Computed values

bismuth sulfide Bi3S4 (space group #11) by r²SCAN, from the Fermi surface => mean plasma frequency 3.74 eV
La3Ge3Cl2 (space group #12) by r²SCAN+rVV10, from the Fermi surface => mean plasma frequency 1.86 eV